Calculated properties

Task: estimate the HSE06 result for Y₂Sc₅InN₈ (P4/mmm).
Answer: calculated max. energy gap near EF 1.204 eV and calculated E_gap (HOMO-LUMO) 1.204 eV

Q: What does r²SCAN give for Mg2Y3Al (P-3m1)?
A: The density of electronic states g(E) within roughly 0.4 eV on either side of the Fermi level is 0.794 states/eV per atom.

Q: What does HSE06 give for the (110) surface of Fe5PtPdNi3 (P4mm) (3.7 Å film)?
A: The density of electronic states g(E) within roughly 0.2 eV on either side of the Fermi level is 0.250 states/eV per atom, the spin polarisation in the vicinity of the Fermi level is -23.80 % and the largest single-site spin moment (m_max) is 3.478 Bohr magnetons.

Q: What does AM05 give for the (11-20) surface of CuCrS2 (R3m) (5.2 Å film)?
A: The largest single-site spin moment (m_max) is 3.211 Bohr magnetons.

Q: What does r²SCAN give for a neutral oxygen vacancy in LaIrSbO₆ (P312) (27-atom cell, from the pure elements)?
A: The ΔEf is 3.32 eV.

Q: What does PET-OMat-S (machine-learned potential) give for Bi₂AsTe (R3̄m)?
A: The bulk modulus B0 is 54 GPa.

Task: estimate the PBEsol result for the AgCrTe₂ (101̄0) surface (R3̄m) (4.5 Å film).
Answer: density of electronic states g(E) within roughly 0.2 eV on either side of the Fermi level 0.438 states/eV per atom, spin polarisation in the vicinity of the Fermi level 85.85 % and largest single-site spin moment (m_max) 3.868 Bohr magnetons

Task: estimate the r²SCAN result for palladium on the copper site (site 2 of 4) in Y₃Cu₈Ga (Cm) (1 in 24).
Answer: unit-cell edge length a 8.843 Å, unit cell dimension b 5.103 Å, lattice parameter c 8.960 Å, average bond length at the dopant site (6 nearest neighbors) 2.656 Å and change in cell volume per atom 0.460 %

Q: What does LDA give for the Rh₃Ga (1 0 0) surface (I4/mmm) (3.8 Å film)?
A: The E_vac − EF is 5.24 eV.

Task: estimate the r²SCAN+rVV10 result for a neutral bismuth-on-nickel antisite in NiBiSe (P2₁3) (24-atom cell).
Answer: density of electronic states g(E) within roughly 0.4 eV on either side of the Fermi level 0.411 states/eV per atom

Task: estimate the HSE06 result for the Ba₂SrCl₆ (1 0 0) surface (Immm) (10.1 Å film).
Answer: surface energy σ 0.25 J m-2

Q: What does PBEsol give for HgZn₅S₃Se₃ (Pmm2)?
A: The calculated max. energy gap near EF is 0.809 eV and the calculated E_gap (HOMO-LUMO) is 0.809 eV.

Task: estimate the r²SCAN+SOC result for the InGaAsSb (1 1 0) surface (P4mm) (8.1 Å film).
Answer: surface energy σ 0.26 J m-2

Q: What does PET-OMat-S (machine-learned potential) give for Cu₃Ag₃Sn₂Sb₂ (Pm)?
A: The heat of formation is 0.07 eV per atom.

Q: What does PBEsol+DMFT give for Li₂ScMnSe₄ (P2/m)?
A: The long-time d-shell moment in the paramagnet (maximum over sites) is 3.916 Bohr magnetons and the maximum equal-time d-shell moment is 4.041 Bohr magnetons.

Q: What does PBEsol give for the Ru₄Rh₅ (1 1 0) surface (I4/mmm) (11.3 Å film)?
A: The calculated VBM–CBM gap is 0.00 eV.

Q: What does PBEsol give for the MnSbS₂Cl (0 1 0) surface (Pnma) (5.7 Å film) (remark: not the ground state)?
A: The largest single-site spin moment (m_max) is 4.143 Bohr magnetons.

Task: estimate the MACE-MPA-0 (machine-learned potential) result for silicon on the tin site in IrSn (P3̄m1) (1 in 18).
Answer: energy of substitution -0.78 eV

Q: What does r²SCAN give for a neutral Fe-on-Ta antisite in TaRu2Fe (Fm-3m) (32-atom cell, from the pure elements)?
A: The ΔEf is 1.41 eV.

Task: estimate the GAM result for the SrAgTaS₄ (1 0 0) surface (P2₁/m) (11.8 Å film).
Answer: surface energy σ 0.45 J m-2

Q: What does HSE06 give for sulfur on the tellurium site in Na₃TeH (P6₃/mmc) (1 in 6)?
A: The calculated max. energy gap near EF is 3.412 eV and the calculated E_gap (HOMO-LUMO) is 3.412 eV.

Task: estimate the PBEsol result for the CuZn₃Ga (0 1 0) surface (Cmcm) (17.2 Å film).
Answer: density of electronic states g(E) within roughly 0.2 eV on either side of the Fermi level 0.277 states/eV per atom

Task: estimate the PBEsol result for the (001) surface of MgScGa (Pnma) (16.6 Å film).
Answer: calculated VBM–CBM gap 0.00 eV

Task: estimate the GW (G0W0 from PBEsol) result for phosphorus on the arsenic site in TeAsI (C2/m) (1 in 12).
Answer: calculated max. energy gap near EF 0.835 eV and calculated E_gap (HOMO-LUMO) 0.835 eV

Q: What does vdW-DF give for CuAl₇ (P4/mmm) (remark: doubtful)?
A: The density of electronic states g(E) within roughly 0.4 eV on either side of the Fermi level is 0.347 states/eV per atom.

Task: estimate the revTPSS result for YAlO₃ (R3̄c).
Answer: calculated max. energy gap near EF 5.217 eV and calculated E_gap (HOMO-LUMO) 5.217 eV

Q: What does HSE06 give for LaYLu₄N₆ (C2) (remark: doubtful: it includes the strain energy of another functional's geometry)?
A: The heat of formation is -1.78 eV per atom.

Q: What does HSE06 give for Cu₄Ag₄Al (Cm)?
A: The atomic volume is 14.9 A^3/atom.

Task: estimate the rVV10 result for LuSbI₆ (C2).
Answer: harmonic average of the effective mass of holes over crystal directions 0.873 m_e, Hill shear modulus 7.59 GPa, E_VRH 19.35 GPa and Voigt-Reuss-Hill Poisson ratio ν_VRH 0.276

Task: estimate the MACE-MPA-0 (machine-learned potential) result for cobalt on the ruthenium site in SrRuIr₂Ga₄ (R3̄m) (1 in 4).
Answer: energy of substitution 0.07 eV

Task: estimate the r²SCAN+SOC result for the RhCu₄Zn₅ (1 0 1) surface (P4/mmm) (8.7 Å film).
Answer: density of electronic states g(E) within roughly 0.2 eV on either side of the Fermi level 0.352 states/eV per atom

Task: estimate the LDA result for Ba₂IrO₃ (Immm) (remark: doubtful: it includes the strain energy of another functional's geometry).
Answer: heat of formation -2.27 eV per atom